Calculated properties

compound & space group & case & method & computed min. direct gap [eV] & measured \\
\hline
CsKH6HfO6 & R3 & - & SCAN & 5.605 & - \\
frankdicksonite (BaF$_2$) & - & +1.6% uniaxial deformation along [111] & LDA & 6.367 & unstrained BaF2 (fluorite, Fm-3m): smallest direct gap 11.0 eV (single crystal, Γ15-Γ1 interband transition, above exciton peak, reflection spectra) \\
In5AlN6 & P-4m2 & +0.75% biaxial strain in the (001) plane & LDA & 0.209 & - \\
Ba$_3$Ti$_2$SnO$_9$ & Cmmm & - & r2SCAN & 2.749 & - \\